reaction Ru(CH2CHCHCH2)(PhEt)* + O* → Ru(CH2CHCHCH2)* + cyclo[C(CH2CH3)(O)CHCHCHCHCH]* on Ru(0001), PhEt: ethylbenzene
functional: harmonic transition-state theory on RPBE//rev-vdW-DF2
remark: a bond is so stretched that an adsorbate may be little more than its pieces; the saddle is only one stage's, and another may be higher; a lower path, on which other bonds change too, may exist; the barrier may be far too high, as the path may not begin at the reactant's lowest pose; the path may not begin at the reactant's pose; DFT didn't follow the whole path
log10(kf/s⁻¹) at 200 °C, per site at unit coverages: -8.9
log10(kf/s⁻¹) at 300 °C, per site at unit coverages: -5.2
log10(kf/s⁻¹) at 400 °C, per site at unit coverages: -2.6

reaction Rh(EtCp)(cod)* → Rh(cod)* + (EtCp)* on Rh(211) precovered with 7.3 CO per nm², 1.78 nm² cell, cod: 1,5-cyclooctadiene
functional: harmonic transition-state theory on r²SCAN+rVV10//rev-vdW-DF2
remark: the same calculation in rev-vdW-DF2 missed its lab check on clean surfaces' barriers; the slab's lower magnetic state isn't used; may be too fast, as any rise to the separated fragments isn't counted
lg(k_fwd/s⁻¹) at 200 °C: 5.3
lg(k_fwd/s⁻¹) at 300 °C: 6.7
lg(k_fwd/s⁻¹) at 400 °C: 7.6
log10 of the unblocked reaction probability per gas-surface encounter at 300 °C (no blocking by the layer): 0.0

surface reaction CH3C(O)2CHC(CH3)O(ads) + O(ads) → CH3C(O)2CHC(CH2)O(ads) + OH(ads) on Ir(100)
functional: harmonic transition-state theory on RPBE//rev-vdW-DF2
log10(kf/s⁻¹) at 200 °C, per site at unit coverages: 6.6
log10(kf/s⁻¹) at 300 °C, per site at unit coverages: 7.7
log10(kf/s⁻¹) at 400 °C, per site at unit coverages: 8.6
log10 kb (s⁻¹ per site, unit coverages) at 300 °C: 2.1